compound; space group; system; method; lattice constant a [Å]; lattice constant c [Å]; mean distance from the doped site to its 6 nearest neighbours [Å]; change in volume per atom [%]
tetragonal Ti2CN; P4/mmm; B replacing C, 1 out of 8; PBEsol; 3.011; 4.255; 2.156; 0.653